Relaxed structures from a DFT study of these cases:
- interstitial Br in RhAl (Pm-3m)
- a neutral Al vacancy in RhAl (Pm-3m)
- Br trapped at a vacancy of Al in RhAl (Pm-3m)
- a neutral Rh vacancy in RhAl (Pm-3m)
- Br trapped at a vacancy of Rh in RhAl (Pm-3m)
- Br migration by the interstitial mechanism in RhAl (Pm-3m)

They can include metastable forms, forms that only their symmetry keeps from distorting, and reference structures, such as a clean host or a free molecule. Many lattices were held, and may come from another functional. Learned potentials proposed many of the starting structures, and made any amorphous part.

A supercell (54 Al, 1 Br and 54 Rh atoms), relaxed in r2SCAN:
109
Lattice="8.9405 0 8.9405 0 8.9405 8.9405 0 -8.9405 8.9405" pbc="T T T"
Al 1.49 -1.478 4.463
Al 1.49 1.483 4.616
Rh 0.002 -2.96 5.948
Rh 2.978 -2.96 5.948
Rh 2.984 0 5.975
Rh 5.945 0.002 5.955
Rh 2.984 2.989 5.986
Al 1.49 -4.424 7.428
Al 1.49 -1.473 7.448
Al 4.445 -1.484 7.453
Al 1.49 1.494 7.467
Al 4.457 1.491 7.457
Al 1.49 4.463 7.467
Rh 3.037 -5.773 8.941
Rh 5.933 -2.991 8.941
Rh 0.013 -2.913 8.941
Rh 2.967 -2.913 8.941
Rh 8.53 -0.257 8.941
Rh 0.031 0.017 8.941
Rh 2.949 0.016 8.941
Rh 5.828 -0.01 8.941
Rh 0.003 2.965 8.941
Rh 2.977 2.966 8.941
Rh 5.936 2.974 8.941
Rh 2.993 5.881 8.941
Al 4.481 -4.448 10.429
Al 1.49 -1.473 10.434
Al 4.445 -1.484 10.428
Al 1.49 1.494 10.414
Al 4.457 1.491 10.424
Al 7.43 1.5 10.419
Al 1.49 4.463 10.415
Al 4.476 4.459 10.421
Al 1.49 7.425 10.397
Al 1.49 -4.424 10.454
Al 7.362 -1.574 10.5
Al 1.491 -7.291 11.049
Rh 0.002 -2.96 11.934
Rh 2.978 -2.96 11.934
Rh 5.936 -2.991 11.932
Rh 2.984 0 11.906
Rh 5.945 0.002 11.926
Rh 8.907 -0.023 11.94
Rh 2.984 2.989 11.896
Rh 5.949 2.979 11.92
Rh 2.981 5.955 11.918
Rh 3.014 8.918 11.941
Rh 3.055 -5.885 11.996
Rh 8.867 3.055 11.995
Al 1.49 1.483 13.266
Al 4.476 -7.452 13.422
Al 1.49 -4.453 13.436
Al 7.432 -4.449 13.37
Al 1.49 -1.478 13.418
Al 4.476 -1.489 13.403
Al 7.444 -1.489 13.419
Al 4.476 1.488 13.4
Al 7.445 1.488 13.421
Al 1.49 4.487 13.386
Al 4.488 4.491 13.37
Al 4.476 7.451 13.419
Al 4.488 -4.449 13.453
Al 7.432 4.491 13.452
Rh 8.867 -5.885 14.827
Rh 3.054 3.056 14.826
Rh 5.949 -5.961 14.902
Rh 2.981 -2.985 14.904
Rh 5.984 -2.99 14.891
Rh 3.014 -0.023 14.881
Rh 5.975 0.002 14.895
Rh 8.936 0 14.916
Rh 5.972 2.979 14.902
Rh 8.937 2.989 14.925
Rh 5.936 5.95 14.89
Rh 8.939 5.954 14.904
Al 1.492 1.65 15.774
Al 4.558 -1.573 16.323
Al 7.362 7.366 16.322
Al 7.43 -7.44 16.403
Al 4.476 -4.481 16.401
Al 7.44 -4.447 16.393
Al 1.49 -1.515 16.426
Al 7.475 -1.484 16.394
Al 4.491 1.501 16.403
Al 7.463 1.491 16.397
Al 4.481 4.493 16.393
Al 7.445 4.458 16.401
Rh 8.884 -5.77 17.881
Rh 5.987 -2.99 17.881
Rh 3.388 -0.252 17.881
Rh 6.091 -0.009 17.881
Br 1.485 1.073 17.881
Rh 5.985 2.974 17.881
Rh 8.927 5.879 17.881
Al 7.44 -4.447 19.37
Al 4.557 -1.573 19.439
Al 7.475 -1.484 19.369
Al 4.491 1.501 19.36
Al 7.463 1.491 19.365
Al 7.445 4.458 19.362
Rh 8.936 0 20.847
Rh 8.937 2.989 20.837
Rh 5.984 -2.99 20.871
Rh 5.975 0.002 20.867
Rh 5.972 2.979 20.861
Rh 8.939 5.955 20.858
Al 7.444 -1.489 22.343
Al 7.445 1.488 22.341
Rh 8.907 -0.022 23.822

A supercell (54 Al, 1 Br and 54 Rh atoms), relaxed in r2SCAN:
109
Lattice="8.9405 0 8.9405 0 8.9405 8.9405 0 -8.9405 8.9405" pbc="T T T"
Al 1.487 -1.485 4.469
Al 1.484 1.484 4.619
Rh 2.978 -2.963 5.949
Rh 0.002 -2.965 5.953
Rh 2.986 -0.002 5.978
Rh 5.946 -0.002 5.957
Rh 2.988 2.988 5.992
Al 1.508 -4.433 7.434
Al 1.489 -1.476 7.451
Al 4.444 -1.495 7.454
Al 1.492 1.492 7.468
Al 4.462 1.491 7.465
Al 1.491 4.461 7.464
Br 1.188 -7.729 8.941
Rh 5.935 -3.006 8.941
Rh 0.005 -2.881 8.941
Rh 2.969 -2.943 8.941
Rh 0.02 0.02 8.941
Rh 2.947 0.008 8.941
Rh 5.827 -0.02 8.941
Rh 0.009 2.946 8.941
Rh 2.979 2.979 8.941
Rh 5.933 2.984 8.941
Rh 2.982 5.936 8.941
Al 4.483 -4.458 10.428
Al 1.508 -4.433 10.448
Al 1.489 -1.475 10.431
Al 4.444 -1.495 10.428
Al 1.492 1.491 10.414
Al 4.462 1.491 10.417
Al 7.434 1.479 10.396
Al 1.491 4.461 10.418
Al 4.472 4.473 10.416
Al 1.479 7.435 10.397
Al 7.338 -1.603 10.537
Al 1.603 -7.347 11.053
Rh 0.002 -2.964 11.929
Rh 2.978 -2.962 11.933
Rh 5.933 -3.009 11.946
Rh 2.986 -0.001 11.903
Rh 5.946 -0.001 11.925
Rh 8.914 -0.028 11.938
Rh 2.988 2.987 11.889
Rh 5.959 2.979 11.91
Rh 2.979 5.958 11.91
Rh 3.067 -5.873 12.013
Rh 8.901 3.028 11.962
Rh 3.03 8.897 11.965
Al 1.484 1.484 13.263
Al 4.492 4.492 13.349
Al 4.484 -7.452 13.435
Al 1.489 -4.457 13.434
Al 7.444 -4.459 13.399
Al 1.487 -1.485 13.413
Al 4.482 -1.498 13.397
Al 7.447 -1.494 13.423
Al 4.484 1.489 13.387
Al 7.456 1.488 13.408
Al 1.489 4.484 13.388
Al 7.444 4.482 13.423
Al 4.482 7.442 13.425
Al 4.492 -4.448 13.473
Rh 3.067 3.067 14.809
Rh 5.959 -5.961 14.913
Rh 8.901 -5.913 14.861
Rh 2.979 -2.982 14.913
Rh 5.968 -2.97 14.906
Rh 3.03 -0.043 14.857
Rh 5.976 0.002 14.893
Rh 8.937 -0.004 14.917
Rh 5.978 2.978 14.888
Rh 8.939 2.986 14.918
Rh 5.933 5.932 14.876
Rh 8.939 5.946 14.897
Al 1.601 1.593 15.77
Al 7.338 7.338 16.285
Al 7.434 -7.462 16.426
Al 4.472 -4.467 16.406
Al 7.419 -4.423 16.375
Al 1.479 -1.506 16.425
Al 4.513 -1.517 16.378
Al 7.465 -1.474 16.396
Al 4.509 1.507 16.372
Al 7.465 1.49 16.391
Al 7.446 4.444 16.393
Al 4.482 4.482 16.394
Rh 8.85 -5.659 17.882
Rh 5.97 -2.968 17.881
Rh 3.269 -0.079 17.882
Rh 6.056 0.007 17.881
Rh 5.999 2.969 17.881
Rh 3.085 3.079 17.882
Rh 8.921 5.824 17.882
Rh 8.535 8.527 17.882
Al 7.419 -4.423 19.388
Al 4.513 -1.517 19.385
Al 7.465 -1.474 19.366
Al 4.509 1.507 19.391
Al 7.465 1.489 19.372
Al 7.446 4.443 19.369
Rh 8.937 -0.004 20.846
Rh 8.939 2.985 20.844
Rh 5.968 -2.97 20.857
Rh 5.977 0.002 20.87
Rh 5.979 2.978 20.874
Rh 8.939 5.946 20.866
Al 7.447 -1.494 22.339
Al 7.456 1.488 22.355
Rh 8.913 -0.028 23.824

A supercell (53 Al, 1 Br and 54 Rh atoms), relaxed in r2SCAN:
108
Lattice="8.9405 0 8.9405 0 8.9405 8.9405 0 -8.9405 8.9405" pbc="T T T"
Al 1.491 -1.507 4.471
Br 1.491 1.49 4.471
Rh 0.002 -3.005 5.96
Rh 3.044 -0.064 6.032
Al 1.491 -4.474 7.445
Al 1.491 -1.495 7.457
Al 4.475 -1.494 7.456
Al 1.491 1.49 7.475
Al 4.476 1.49 7.457
Al 1.491 4.475 7.458
Rh 0.001 -5.961 8.911
Rh -0.001 -2.981 8.941
Rh 2.983 -2.981 8.941
Rh 5.961 -2.981 8.941
Rh 5.961 -0.002 8.941
Rh 5.961 2.981 8.941
Rh -0.001 5.96 8.941
Rh 2.983 5.96 8.941
Rh 0.002 0.001 8.972
Rh 2.98 0.001 8.971
Rh 0.002 2.979 8.972
Rh 2.98 2.979 8.971
Al 1.491 -7.451 10.407
Al 1.491 -4.466 10.425
Al 4.475 -4.467 10.426
Al 1.491 -1.487 10.437
Al 4.469 -1.488 10.436
Al 7.447 -1.494 10.426
Al 1.491 1.49 10.443
Al 4.467 1.49 10.437
Al 7.446 1.49 10.425
Al 1.491 4.466 10.437
Al 4.469 4.468 10.436
Al 1.491 7.445 10.425
Rh 3.044 -5.897 11.85
Rh 0.002 -2.956 11.922
Rh 2.98 -2.955 11.922
Rh 5.961 -2.98 11.921
Rh 8.878 -0.064 11.85
Rh 0.006 0.004 11.929
Rh 2.975 0.005 11.929
Rh 5.936 0.001 11.922
Rh 0.006 2.975 11.929
Rh 2.975 2.974 11.929
Rh 5.936 2.979 11.922
Rh 0.002 5.935 11.922
Rh 2.98 5.935 11.922
Rh 5.961 5.96 11.921
Al 4.487 -7.451 13.411
Al 1.491 -4.454 13.411
Al 4.473 -4.468 13.411
Al 7.455 -4.474 13.411
Al 1.491 -1.484 13.411
Al 4.467 -1.487 13.412
Al 7.449 -1.492 13.412
Al 1.491 1.49 13.411
Al 4.464 1.49 13.412
Al 7.434 1.49 13.411
Al 1.491 4.463 13.411
Al 4.467 4.466 13.412
Al 7.449 4.472 13.412
Al 4.473 7.448 13.412
Rh 5.986 -5.961 14.901
Rh 0.002 -2.955 14.901
Rh 2.98 -2.956 14.901
Rh 5.961 -2.98 14.902
Rh 0.006 0.005 14.893
Rh 2.975 0.005 14.894
Rh 5.936 0.001 14.901
Rh 0.006 2.975 14.893
Rh 2.976 2.975 14.893
Rh 5.936 2.979 14.901
Rh 2.98 5.935 14.901
Rh 5.961 5.96 14.902
Rh 3.044 -5.897 14.972
Rh 8.878 -0.064 14.973
Rh 8.878 3.044 14.972
Al 7.455 -7.451 16.386
Al 4.475 -4.467 16.396
Al 7.453 -4.473 16.386
Al 1.491 -1.487 16.386
Al 4.469 -1.488 16.387
Al 7.447 -1.494 16.397
Al 1.491 1.49 16.38
Al 4.467 1.49 16.386
Al 7.446 1.49 16.398
Al 4.469 4.468 16.387
Al 7.448 4.473 16.397
Al 7.453 7.452 16.387
Rh 5.961 -2.981 17.882
Rh 0.001 0 17.851
Rh 2.98 0 17.852
Rh 5.961 -0.002 17.882
Rh 2.98 2.979 17.851
Rh 5.961 2.981 17.882
Al 7.447 -4.467 19.367
Al 4.475 -1.494 19.367
Al 7.453 -1.488 19.377
Al 4.476 1.49 19.366
Al 7.455 1.49 19.378
Al 7.453 4.468 19.377
Rh 8.878 -5.897 20.791
Rh 3.045 -0.064 20.791
Rh 5.986 0 20.863
Rh 5.986 2.979 20.862
Al 7.455 -1.487 22.352
Al 7.458 1.49 22.352
Rh 5.986 0.001 23.841

A supercell (54 Al, 1 Br and 53 Rh atoms), relaxed in r2SCAN:
108
Lattice="8.9405 0 8.9405 0 8.9405 8.9405 0 -8.9405 8.9405" pbc="T T T"
Rh 0.001 -2.981 2.984
Rh 2.982 0.001 2.983
Rh 0.001 2.983 2.984
Rh 0.001 0.001 3.052
Al 1.485 -1.485 4.481
Al 1.485 1.485 4.482
Rh 0.001 -2.981 5.961
Rh 2.976 -2.975 5.966
Rh 0.001 0 6.006
Rh 2.982 0 5.961
Rh 0.001 2.981 5.961
Rh 2.976 2.976 5.965
Al 1.487 -4.462 7.457
Al 1.486 -1.486 7.457
Al 4.462 -1.486 7.457
Al 1.486 1.486 7.457
Al 4.462 1.486 7.457
Al 1.487 4.462 7.458
Rh 2.978 -5.962 8.941
Rh 0.001 -5.894 8.941
Rh 2.981 -2.981 8.941
Rh 5.963 -2.977 8.941
Rh 0.001 -2.942 8.941
Rh 0 -0.001 8.941
Rh 2.94 0 8.941
Rh 5.893 0 8.94
Rh 0 2.94 8.941
Rh 2.982 2.981 8.941
Rh 5.963 2.978 8.941
Rh 0.001 5.895 8.94
Rh 2.98 5.962 8.941
Al 1.487 -4.462 10.424
Al 4.471 -4.47 10.425
Al 1.486 -1.486 10.424
Al 4.462 -1.486 10.424
Al 1.486 1.486 10.424
Al 4.462 1.486 10.424
Al 1.486 4.462 10.424
Al 4.471 4.471 10.425
Al 1.541 -7.402 10.483
Al 7.402 -1.54 10.483
Al 7.4 1.54 10.485
Al 1.539 7.403 10.48
Rh 2.998 -5.943 11.939
Rh 0.001 -2.981 11.92
Rh 2.976 -2.975 11.916
Rh 5.944 -2.997 11.939
Rh 0 0 11.877
Rh 2.981 0 11.92
Rh 5.959 0 11.924
Rh 0 2.982 11.92
Rh 2.976 2.976 11.916
Rh 5.944 2.998 11.939
Rh 2.997 5.945 11.938
Al 4.471 -7.453 13.411
Al 1.488 -4.47 13.411
Al 4.471 -4.469 13.411
Al 7.454 -4.469 13.41
Al 1.486 -1.485 13.4
Al 4.471 -1.487 13.411
Al 7.456 -1.485 13.422
Al 1.486 1.486 13.399
Al 4.471 1.487 13.411
Al 7.456 1.485 13.422
Al 1.488 4.471 13.41
Al 4.471 4.471 13.41
Al 7.454 4.47 13.411
Al 4.471 7.453 13.411
Rh 0.001 0.001 14.826
Rh 5.943 -5.942 14.883
Rh 0.001 -2.98 14.897
Rh 2.997 -2.996 14.883
Rh 5.966 -2.975 14.906
Rh 2.982 0 14.897
Rh 5.96 0 14.902
Rh 0.001 2.982 14.898
Rh 2.998 2.998 14.883
Rh 5.966 2.976 14.906
Rh 5.944 5.943 14.883
Al 7.397 -7.397 16.336
Al 1.543 -1.54 16.342
Al 1.544 1.541 16.338
Al 7.399 7.398 16.338
Al 4.471 -4.47 16.397
Al 7.454 -4.461 16.398
Al 4.48 -1.486 16.398
Al 7.455 -1.486 16.398
Al 4.48 1.486 16.398
Al 7.455 1.486 16.398
Al 4.471 4.471 16.397
Al 7.455 4.462 16.398
Br 8.929 -8.933 17.872
Rh 5.96 -2.981 17.881
Rh 3.048 -0.001 17.881
Rh 6.001 0 17.881
Rh 5.96 2.982 17.881
Al 7.454 -4.462 19.365
Al 4.479 -1.486 19.364
Al 7.455 -1.486 19.364
Al 4.479 1.486 19.364
Al 7.455 1.486 19.364
Al 7.455 4.463 19.364
Rh 5.966 -2.975 20.856
Rh 5.96 0 20.861
Rh 5.965 2.976 20.856
Al 7.455 -1.485 22.34
Al 7.455 1.486 22.339
Rh 5.96 0 23.838
